{"formula": "zinc-blende InP", "case": "pair made of In-site Mg and antisite P on the In sublattice, charge +1, Cs symmetry, local vibrational mode: the 5th highest of 12 found about its light atoms", "xc": "r2SCAN meta-GGA", "remark": "further local modes may be missing; may lie within the host's longitudinal optical band", "KE(defect Mg)/KE(mode)": 0.31, "kinetic energy fraction of the mode localized on a P neighbor at 2.55 Å from the defect Mg": 0.18, "mode KE fraction on one P at 2.50 Å from defect Mg (higher of 2 values)": 0.13, "mode KE fraction on one P at 2.50 Å from defect Mg (lower of 2 values)": 0.12, "KE(defect P)/KE(mode)": 0.02, "angle of the mode eigenvector to a ⟨100⟩ axis at the defect's magnesium atom [degrees]": 23}
{"formula": "Si2N2O", "sg": "Cmc2_1, no. 36", "case": "pair made of Si-site B and antisite O on the N sublattice, charge 0, C1 symmetry, local vibrational mode: the 2nd highest of 2, in a phonon gap", "xc": "r2SCAN meta-GGA", "remark": "may lie within the host's longitudinal optical band", "modal KE fraction (nearby Si, higher value of 2)": 0.23, "mode kinetic energy fraction on O at 1.38 Å from the defect's B": 0.20, "mode kinetic energy fraction on N at 1.48 Å from the defect's B": 0.11, "KE(defect B)/KE(mode)": 0.11, "modal KE fraction (nearby Si, lower value of 2)": 0.09, "mode kinetic energy fraction on N at 1.50 Å from the defect's B": 0.08}